Computed values

| Compound | Space group | Case | Theory | Remark | Result |
|---|---|---|---|---|---|
| Al2 In1 N6 Sc3 | #8 | - | vdW-DF-cx | - | electron band mass 0.52 m_e |
| B1 InP | - | C_{P}, site fraction 1/16 | SevenNet-0 (machine-learned potential) | - | energy of substitution 3.63 eV |
| Ba2 O6 Sn1 Ti1 | #225 | In_{Sn}, site fraction 1/4 | PBEsol | doubtful | net spin magnetization integrated over the cell 0.000 μ_B; largest on-site spin moment 0.000 μ_B |
| Li2 Mg1 Si1 | #215 | Zn_{Li} (site 1 of 3), site fraction 1/16 | r2SCAN | - | computed energy gap between occupied and unoccupied states 0.000 eV |